CCSD(T)//ωB97X-D3(BJ) run on gas-phase dissociative ionization e⁻ + TaCl3(OMe) → TaCl3⁺ + OCH3 + 2 e⁻ (remark: not checked against measurements) finished: 0 K thermochemical threshold energy = 12.11 eV
HSE06+D3(BJ) run on an O vacancy near the interface of amorphous Al2O3 on SnO(001), 2.8 Å into the SnO from interface 2, at a site bonded to 4 Sn, Fermi level at the VBM of SnO, against O2 molecules (remark: one site in one model; not converged with the cell's size; not checked against measurements) finished: formation energy of the defect with charge q = +2 = 4.29 eV
HSE06 ΔSCF on r2SCAN+rVV10 geometries run on α-cristobalite SiO2(101) with 4.9 single silanols per nm², C atom (in C2H6OSSb; bonded to 3 H and C) of the adsorbed product of the step O-Sb(OEt)2* + H2S → O-Sb(OEt)(SH)* + EtOH (earlier: Sb(OEt)3 binds at O-H and loses OEt as EtOH), coverage 0.61 per nm² (remark: not checked against measurements; the product may have lower forms; less sure, as electrons probably drifted into a level that the hole pulls down) finished: core-level C 1s binding-energy shift (relative to C bonded to 3 H and C in gaseous Sb(OEt)3) = -0.13 eV
HSE06 on r2SCAN geometries run on glassy Ga2O3, Ga atom (bonded to 5 O; 3.37 Å from the defect) at interstitial H (charge -1; as a hydroxyl; nearest metals Ga at 2.5 Å, Ga at 2.6 Å, Ga at 3.1 Å, Ga at 3.1 Å and Ga at 3.2 Å) (remark: such values missed their lab check; a learned potential made the glass; metals trap two of the electrons; includes a lasting rearrangement of the glass) finished: ⁷¹Ga quadrupole coupling constant (C_Q) = -9.5 MHz
PBE0-D3(BJ)//ωB97X-D3(BJ) run on reactant complex of the gas-phase abstraction Cu(P(CH3)3)(acac) + Cl → Cu(CH3C(O)CHC(CH2)O)(P(CH3)3) + HCl, doublet; acac: acetylacetonate (remark: not checked against measurements) finished: ΔH_298 with respect to the isolated reactants = -240.2 kJ mol⁻¹
r2SCAN-D4/SMD//B3LYP-D4 run on cleavage of the Ti–O bond by aqueous F⁻ in the Ti(OH)3-OTi(OH)3 cluster model of TiO2, with 6 more explicit water molecules and 1 mol dm⁻³ etchant, entering group attaches to the metal first, not the most favourable route found (remark: this method missed its lab check; the metal has fewer neighbors than in many solids, so may react far more easily than its film; the metal may hold too few waters; ωB97M-V's barriers on metals are below measured ones; forms with a further bridge, which can be much lower, were left out) finished: ΔG‡(25 °C, largest rise from reactants or any earlier minimum) = 42.6 kJ mol⁻¹
DFT (r2SCAN) run on α-Al2O3 [R-3c], C on Al's site next to Mg on Al's site, in its lowest form at each charge (remark: not checked against measurements) finished: relaxation volume at charge +1, Fermi level at the top of the valence band = 6.6 Å³, relaxation volume ΔV_rel of the +1 charge state, Fermi energy at the conduction band edge = 14.6 Å³
PBEsol on HSE06 geometries run on cassiterite (SnO2), defect pair of an antimony atom occupying a tin lattice site and an aluminum atom occupying a tin lattice site, charge +1, spin 1/2, about C1 symmetry, nucleus: Sn with 6 O at 2.03 to 2.22 Å, 2.22 Å from the atom with the most spin, the higher in isotropic coupling's size of 2 such finished: Voronoi atomic spin population ρ = -0.005 electrons
rev-vdW-DF2 run on the reaction HCOOH* → COOH* + H* on Ru(10-15) precovered with 1.8 (EtCp) per nm², 1.69 nm² cell (remark: this method missed its lab check on clean surfaces' barriers; the saddle is mainly another motion than the bond's breaking) finished: reverse Ea relative to isolated adsorbed products = 0.83 eV
r2SCAN on HSE06 geometries run on zincblende Si0.5Ge0.5 [F-43m], defect pair of the hydrogen interstitial and a gallium atom occupying a silicon lattice site, atomically ordered alloy, nearly Cs-symmetric defect with q = -1 and S = 1/2 (remark: this charge is never the stable one; probably depends on the cell's size) finished: summed spin population Σρ(Ga) = 0.00 electrons, summed spin population Σρ(Ge) = 0.35 electrons, summed spin population Σρ(H) = 0.05 electrons, summed spin population Σρ(Si) = 0.60 electrons
r2SCAN-D4//ωB97X-D3(BJ) run on gas-phase reaction NbCl5 + HBr → NbBrCl4 + HCl (remark: the same calculation in ωB97M-V missed its lab check on activation energies) finished: enthalpy of the singlet transition state relative to the separated reactants at 298 K = 7.2 kJ mol⁻¹
ωB97M-V/SMD//B3LYP-D4 run on aqueous cleavage of the Ge-Ge bond of GeH2-Ge on an edge of a ten-atom cage cut from germanium and capped with H, as on a (100) face (a cluster model of germanium) by water, neat H₂O, 3 added explicit H₂O, direct route other than the lowest-lying one located, no intermediate adduct (remark: this method missed its lab check; rough, as a constrained structure stands in for a saddle; ωB97M-V's barriers for Ge and SiGe are far above those from measured etch rates) finished: ΔG‡(25 °C, largest rise from reactants or any earlier minimum) = 164.9 kJ mol⁻¹